Simulation summary

According to transition-state theory on r2SCAN-D4//PBE0-D3(BJ), the gas-phase reaction Mo(Me-amd)3 + NH3 → Mo(NH2)(Me-amd)2 + HMe-amd (Me-amd: N,N'-dimethylacetamidinato) (remark: not checked against measurements; the saddle lies below the separated products; a ground state's spin is unsure; the reactants first form a complex; the barrier from the reactants' complex may be much higher) has a log10 of the rate per molecule in s⁻¹ under 100 Pa of the co-reactant (200 °C) of -1.6, a log10 of the rate per molecule in s⁻¹ under 100 Pa of the co-reactant (300 °C) of 0.4 and a log10 of the rate per molecule in s⁻¹ under 100 Pa of the co-reactant (400 °C) of 1.8.
According to transition-state theory on PBE0-D3(BJ), the gas-phase reaction Cu(Me-amd)2 + H2O → Cu(OH)(Me-amd) + HMe-amd (Me-amd: N,N'-dimethylacetamidinato) (remark: not checked against measurements; the saddle lies below the separated products; the reactants first form a complex; the barrier from the reactants' complex may be much higher) has a log10 of the rate per molecule in s⁻¹ under 100 Pa of the co-reactant (200 °C) of 2.5, a log10 of the rate per molecule in s⁻¹ under 100 Pa of the co-reactant (300 °C) of 2.5 and a log10 of the rate per molecule in s⁻¹ under 100 Pa of the co-reactant (400 °C) of 2.6.
According to transition-state theory on CCSD(T)//PBE0-D3(BJ), the gas-phase reaction NiF2 + H2 → NiHF + HF (remark: not checked against measurements; the saddle lies below the separated products; the program warned about an electronic state; a large T1 diagnostic; oxidative addition wasn't searched) has a log10 of the rate per molecule in s⁻¹ under 100 Pa of the co-reactant (200 °C) of -4.4, a log10 of the rate per molecule in s⁻¹ under 100 Pa of the co-reactant (300 °C) of -2.8 and a log10 of the rate per molecule in s⁻¹ under 100 Pa of the co-reactant (400 °C) of -1.6.